DFT results

1. KTi2F7 (No. 83): r2SCAN+U calculated E_g 2.01 eV
2. La2O2(SO4) (lanthanum oxysulfate) (No. 15): r²SCAN calculated E_g 5.29 eV; vs lab value: band gap = 5.3 eV (monoclinic)